Computed values

## single-layer MoS2 nanosheet, recoil ejection of S from the surface, single recoil event of 6.535 eV, outermost S knocked outward at 0° to the surface normal, 3 S-Mo bonds to the substrate, 1.40 nm² supercell at 0 K
r2SCAN molecular dynamics results
magnetic moment within the S's atomic spheres (at 8.77 fs): 0.00 μB
magnetic moment within the S's atomic spheres (at 19.62 fs): 0.00 μB
magnetic moment within the S's atomic spheres (at 35.22 fs): 0.00 μB
magnetic moment within the S's atomic spheres (at 55.25 fs): 0.99 μB
magnetic moment within the S's atomic spheres (at 84.97 fs): 1.08 μB